DFT results

We ran r²SCAN+U on Cu3VO6 [Cmc21] and found that its modulus of elasticity in shear is 33 GPa and its Young's modulus (Y) is 83 GPa.
We ran r²SCAN on GdIr2 [Fd-3m] and found that its modulus of elasticity in shear is 88 GPa and its Young's modulus (Y) is 233 GPa.
When zirconium phosphide (Zr3P) [#86] is calculated with r²SCAN, the modulus of elasticity in shear is 69 GPa and the Young's modulus (Y) is 176 GPa.
When berdesinskiite (TiV2O5) is calculated with r²SCAN+U, the modulus of elasticity in shear is 94 GPa and the Young's modulus (Y) is 245 GPa.